According to DFT (PBEsol), hexagonal ordered W0.375Mo0.625N (space group P-6m2) (uniaxially strained by +1.5% along [0001], zero transverse strain) has a near-Fermi-level density of states (DOS, window half-width ≈ 0.4 eV) of 0.399 states/eV per atom, an E(ε) − E(0) of 5.379 meV/atom and a tension-positive uniaxial stress of 11.62 GPa.

According to rSCAN, orthorhombic ordered Ta0.5Nb0.5N (space group Amm2) has a near-Fermi-level density of states (DOS, window half-width ≈ 0.4 eV) of 0.071 states/eV per atom.

At the DFT (PBEsol) level, tetragonal TaW3Si8 (space group I4/mmm) shows a near-Fermi-level density of states (DOS, window half-width ≈ 0.4 eV) of 0.230 states/eV per atom.

At the LAK level, Ga2NSb (space group Pm) shows a near-Fermi-level density of states (DOS, window half-width ≈ 0.4 eV) of 0.221 states/eV per atom.

As measured, CoFe (CuZn type, Pm-3m) has an ordered moment of 3 μB (for Fe, ordered state). At the TPSS level, monoclinic CoFe (space group C2/m) shows a near-Fermi-level density of states (DOS, window half-width ≈ 0.4 eV) of 0.718 states/eV per atom, a spin polarisation in the vicinity of the Fermi level of -55.42 % and a maximum site-projected spin moment of 2.687 μB.

According to DFT (PBEsol), monoclinic HfMoN (space group Pm) has a near-Fermi-level density of states (DOS, window half-width ≈ 0.4 eV) of 0.488 states/eV per atom.

According to vdW-DF-C09, trigonal HfSiCSn (space group P3m1) has a near-Fermi-level density of states (DOS, window half-width ≈ 0.4 eV) of 0.518 states/eV per atom.

At the DFT (PBE) level, orthorhombic Ni3GeSi2 (space group Pmm2) (-1% isotropic strain within the (001) plane) shows a near-Fermi-level density of states (DOS, window half-width ≈ 0.4 eV) of 0.304 states/eV per atom, an E(ε) − E(0) of 2.322 meV/atom and an average in-plane normal stress (+ tensile, − compressive) of -2.951 GPa.

At the DFT (PBEsol) level, GdFeO3-type lanthanum titanium trioxide (remark: doubtful: the average over energy may be far from the value at the Fermi level itself, and can even change the other way) shows a near-Fermi-level density of states (DOS, window half-width ≈ 0.4 eV) of 0.431 states/eV per atom.

According to GFN1-xTB (tight binding), monoclinic NbW3S5Se3 (space group Pm) (+0.75% isotropic strain within the (001) plane) has a near-Fermi-level density of states (DOS, window half-width ≈ 0.4 eV) of 0.365 states/eV per atom.

At the AM05 level, tetragonal BiRuO3 (space group P4mm) shows a near-Fermi-level density of states (DOS, window half-width ≈ 0.4 eV) of 0.549 states/eV per atom.

At the r2SCAN meta-GGA level, monoclinic Hf5N5O2 (space group C2/m) shows a near-Fermi-level density of states (DOS, window half-width ≈ 0.4 eV) of 0.103 states/eV per atom.